DFT results

- intermetallic RhNiAl2 (P4/mmm): PET-OMat-S (machine-learned potential) volume 12.8 Å³ per atom
- yttrium aluminum nitride (YAlN2) (P3m1): GGA-PBE static dielectric constant 12.4
- zinc blende AlP, +1% biaxial strain in (110), no Poisson relaxation: GGA-PBEsol energy relative to the unstrained cell 2.528 meV/atom, mean in-plane stress, positive in tension 2.010 GPa
- tantalum niobium oxide (TaNbO5) (Pm), (001) plane strained biaxially by +1.2%: GGA-PBEsol volume 14.0 Å³ per atom
- Zn2CdGa2GeO8 (Cm), -1.5% uniaxial strain along [010]: GGA-PBE volume 11.6 Å³ per atom
- magnesium zinc sulfide (MgZn3S4) (Pm), +2.4% axial strain in the [010] direction: GGA-PBEsol lattice constant a 6.246 Å, lattice constant b 3.925 Å, lattice constant c 6.595 Å, density 3.581 g/cm³, mean distance to the nearest neighbour 2.335 Å, shortest distance from S to its first shell of neighbours 2.305 Å
- stishovite (O2Si) (P4_2/mnm): DFT-LDA (remark: doubtful: it includes the strain energy of another functional's geometry) energy relative to the P213 structure -5.61 meV/atom
- Ti3SeS2 (P-6m2): PET-OMat-S (machine-learned potential) volume 15.7 Å³ per atom